{"formula": "tetragonal Pt₃Cd₇", "sg": "I4/mmm, #139", "xc": "r2SCAN", "computed band gap [eV]": 0.00}
{"formula": "monoclinic Cs₂PtTe₂", "sg": "C2/m, #12", "xc": "r²SCAN+rVV10", "computed band gap [eV]": 1.19}
{"formula": "tetragonal Be₂BPN₄", "sg": "I4̄, #82", "xc": "TASK", "computed band gap [eV]": 4.96}
{"formula": "triclinic Ca₁₅Zn₄BeO₂₀", "sg": "P1, #1", "xc": "r²SCANh", "computed band gap [eV]": 4.43}
{"formula": "PtSbAs", "sg": "P213", "case": "start: r²SCAN", "xc": "GW (G₀W₀@r²SCAN)", "computed band gap [eV]": 0.42}
{"formula": "trigonal BiV₂Te₃I", "sg": "P3m1, #156", "xc": "HSE06", "computed band gap [eV]": 1.67}
{"formula": "cubic MgNiSc₂Te₄", "sg": "Fd3̄m, #227", "xc": "HSE06", "computed band gap [eV]": 0.00}
{"formula": "monoclinic Ca₂Ge₃O₈", "sg": "C2/m, #12", "xc": "HSEsol", "computed band gap [eV]": 5.19}
{"formula": "monoclinic MnIn₁₄GeTe₈Se₁₆", "sg": "Cm, #8", "xc": "HSE06", "computed band gap [eV]": 2.04}
{"formula": "monoclinic Cu₂HgGeTe₂Se₂", "sg": "C2, #5", "xc": "r²SCAN+rVV10", "computed band gap [eV]": 0.00}
{"formula": "trigonal AgZn₂ScO₄", "sg": "P3̄m1, #164", "xc": "r2SCAN", "computed band gap [eV]": 1.83}
{"formula": "Bi3Ga2RhO9", "sg": "P-3", "xc": "HSE06+D3", "computed band gap [eV]": 2.73}
{"formula": "CdGeN2", "sg": "I-42d", "xc": "DD-r²SCANH with spin-orbit coupling", "computed band gap [eV]": 2.29}
{"formula": "trigonal KGa₅Ge₃Si₁₂Se₄", "sg": "P3̄m1, #164", "xc": "HSE06", "computed band gap [eV]": 0.91}
{"formula": "orthorhombic Ti₇Al₁₃", "sg": "Pmmm, #47", "xc": "r2SCAN", "computed band gap [eV]": 0.00}
{"formula": "C40 TiSi2", "sg": "P6222", "xc": "HSE06", "computed band gap [eV]": 0.00, "experiment": "TiSi2 (ε): band gap = 0 eV (metallic, no gap)"}
{"formula": "monoclinic La₂TiO₅", "sg": "C2/c, #15", "xc": "HSE06", "computed band gap [eV]": 5.81}
{"formula": "orthorhombic Sr₂BiInS₅", "sg": "Cmc2₁, #36", "xc": "HSE06", "computed band gap [eV]": 2.31}
{"formula": "trigonal Mg₂CdS₃", "sg": "P3̄m1, #164", "xc": "HSE06", "computed band gap [eV]": 2.66}
{"formula": "monoclinic InGa₂Te₃", "sg": "C2/m, #12", "xc": "HSE06", "computed band gap [eV]": 1.63}
{"formula": "tetragonal Hf₃SnSi₄O₁₆", "sg": "P4̄m2, #115", "xc": "r2SCAN", "computed band gap [eV]": 4.07}
{"formula": "Zn4HfTe6", "sg": "P-3m1", "xc": "r2SCAN", "computed band gap [eV]": 0.00}
{"formula": "tetragonal NaLiLa₄Co₂Zn₂B₂", "sg": "P4mm, #99", "xc": "r²SCAN+rVV10", "computed band gap [eV]": 0.00}
{"formula": "K2HfO3", "sg": "Immm", "xc": "HSE06", "computed band gap [eV]": 4.62}